DFT results

With DFT-LDA, we obtain for the (11-20) surface of ordered ZnS<sub>0.5</sub>Se<sub>0.5</sub> [P3m1] (9.6 Å film) a mean nearest-neighbor separation of 2.293 Å, a slab thickness d between the centres of the outermost atoms of 8.252 Å and a minimum distance between any two atoms of 2.207 Å.
With DFT (PBE), we obtain for the (010) surface of ordered Zr<sub>0.5</sub>Ti<sub>0.5</sub>Si<sub>2</sub> [P2<sub>1</sub>/m] (3.6 Å film) a mean nearest-neighbor separation of 2.453 Å, a slab thickness d between the centres of the outermost atoms of 2.235 Å and a minimum distance between any two atoms of 2.368 Å.
Calculations on the (001) surface of rock-salt InN (7.1 Å film) with DFT (PBE) yield a mean nearest-neighbor separation of 2.334 Å, a slab thickness d between the centres of the outermost atoms of 4.670 Å and a minimum distance between any two atoms of 2.334 Å.
Calculations on the (11-20) surface of rhombohedral CsGeBr<sub>3</sub> (4.0 Å film) with DFT (PBE) yield a mean nearest-neighbor separation of 2.763 Å, a slab thickness d between the centres of the outermost atoms of 3.708 Å and a minimum distance between any two atoms of 2.532 Å.
With rev-vdW-DF2, we obtain for a sheet of ZnSiTe3 [R3m] (3 layers) a mean nearest-neighbor separation of 2.737 Å, a thickness between the outermost atoms of 25.21 Å and an average interlayer distance d of 9.319 Å.
With DFT (PBE), we obtain for the (11-20) surface of FeCo [R-3m] (8.9 Å film) a mean nearest-neighbor separation of 2.441 Å, a slab thickness d between the centres of the outermost atoms of 7.673 Å and a minimum distance between any two atoms of 2.365 Å.
With DFT (PBEsol), we obtain for the (100) surface of Hg5STe4 [Imm2] (4.5 Å film) a mean nearest-neighbor separation of 2.645 Å, a slab thickness d between the centres of the outermost atoms of 3.215 Å and a minimum distance between any two atoms of 2.468 Å.
With DFT (PBE), we obtain for the (110) surface of Sc3Y2N5 [I4/mmm] (9.4 Å film) a mean nearest-neighbor separation of 2.237 Å, a slab thickness d between the centres of the outermost atoms of 7.247 Å and a minimum distance between any two atoms of 2.158 Å.
Calculations on the (010) surface of Sn<sub>8</sub>CuAu [C222] (18.3 Å film) with DFT (PBE) yield a mean nearest-neighbor separation of 2.796 Å, a slab thickness d between the centres of the outermost atoms of 14.52 Å and a minimum distance between any two atoms of 2.727 Å.
With DFT (PBEsol), we obtain for a nanosheet of Hf<sub>3</sub>Se<sub>5</sub>S a mean nearest-neighbor separation of 2.619 Å, a thickness between the outermost atoms of 3.413 Å, a lattice parameter along the a axis of 6.224 Å, an avg. distance from S to its 3 NNs of 2.543 Å and an avg. distance from Se to its 3 NNs of 2.679 Å.
Calculations on the (11-20) surface of AuPt [P-6m2] (4.2 Å film) with DFT (PBEsol) yield a mean nearest-neighbor separation of 2.646 Å, a slab thickness d between the centres of the outermost atoms of 2.800 Å and a minimum distance between any two atoms of 2.502 Å.
Calculations on a thin (10-10)-oriented layer of CrTiSb<sub>2</sub> (about 14 Å thick, with Bi for the outermost Sb) with DFT (PBEsol) yield a mean nearest-neighbor separation of 2.715 Å, a thickness between the outermost atoms of 13.24 Å and a shortest interatomic distance between a substituted site and the remainder of the film of 2.783 Å.
With DFT (PBEsol), we obtain for the (11-20) surface of ordered GaP<sub>0.5</sub>As<sub>0.5</sub> [P3m1] (7.8 Å film) a mean nearest-neighbor separation of 2.358 Å, a slab thickness d between the centres of the outermost atoms of 6.504 Å and a minimum distance between any two atoms of 2.290 Å.
With DFT (PBEsol), we obtain for the (010) surface of ordered GeS<sub>0.2</sub>Te<sub>0.8</sub> [Cm] (4.1 Å film) a mean nearest-neighbor separation of 2.653 Å, a slab thickness d between the centres of the outermost atoms of 2.391 Å and a minimum distance between any two atoms of 2.397 Å.
Calculations on the (010) surface of AlBNP [Cm] (7.7 Å film) with DFT (PBEsol) yield a mean nearest-neighbor separation of 1.737 Å, a slab thickness d between the centres of the outermost atoms of 7.285 Å and a minimum distance between any two atoms of 1.421 Å.
Calculations on the (100) surface of ordered Hf<sub>0.5</sub>Zr<sub>0.5</sub>N [Pmmn] (7.9 Å film) with DFT (PBEsol) yield a mean nearest-neighbor separation of 2.153 Å, a slab thickness d between the centres of the outermost atoms of 6.268 Å and a minimum distance between any two atoms of 2.065 Å.
With DFT (PBE), we obtain for the (11-20) surface of ordered TaAs<sub>0.5</sub>P<sub>0.5</sub> [P-6m2] (5.0 Å film) a mean nearest-neighbor separation of 2.549 Å, a slab thickness d between the centres of the outermost atoms of 4.164 Å and a minimum distance between any two atoms of 2.508 Å.
With DFT (PBEsol), we obtain for the (001) surface of rock-salt TiN [Fm-3m] (6.3 Å film) a mean nearest-neighbor separation of 2.042 Å, a slab thickness d between the centres of the outermost atoms of 4.350 Å and a minimum distance between any two atoms of 1.975 Å.
With DFT (PBEsol), we obtain for the (100) surface of gamma-CuTi [P4/nmm] (6.2 Å film) a mean nearest-neighbor separation of 2.526 Å, a slab thickness d between the centres of the outermost atoms of 4.532 Å and a minimum distance between any two atoms of 2.498 Å.
Calculations on a nanosheet of ZrTe<sub>5</sub> [Cmcm] (2 layers) with PBE+D3(BJ) yield a mean nearest-neighbor separation of 2.903 Å, a thickness between the outermost atoms of 12.45 Å and an average interlayer distance d of 7.176 Å.
Calculations on the (11-20) surface of Nb<sub>2</sub>Hf [P-3m1] (7.1 Å film) with DFT (PBEsol) yield a mean nearest-neighbor separation of 2.794 Å, a slab thickness d between the centres of the outermost atoms of 4.693 Å and a minimum distance between any two atoms of 2.745 Å.
With DFT (PBE), we obtain for the (11-20) surface of ordered Zr<sub>0.5</sub>Ti<sub>0.5</sub>C [R-3m] (6.4 Å film) a mean nearest-neighbor separation of 2.066 Å, a slab thickness d between the centres of the outermost atoms of 4.769 Å and a minimum distance between any two atoms of 2.020 Å.
With DFT (PBEsol), we obtain for the (111) surface of ZnAu<sub>3</sub> [Pm-3m] (7.0 Å film) a mean nearest-neighbor separation of 2.817 Å, a slab thickness d between the centres of the outermost atoms of 4.706 Å and a minimum distance between any two atoms of 2.803 Å.
With DFT (PBEsol), we obtain for the (11-20) surface of Y3Si2I [P-3m1] (4.1 Å film) a mean nearest-neighbor separation of 2.741 Å, a slab thickness d between the centres of the outermost atoms of 2.283 Å and a minimum distance between any two atoms of 2.639 Å.